Simulation summary

With r²SCAN, we obtain for GaAlPSb (Pmm2) (+2% biaxial strain in the (010) plane) a wavenumber of the lowest-lying optical phonon at the Brillouin zone centre (negative if imaginary) of 83.49 cm^-1, a directionally averaged lattice thermal conductivity κL at 300 K of 26.61 W m-1 K-1 and an average κL at 300 K (isotopically pure) of 27.38 W m-1 K-1.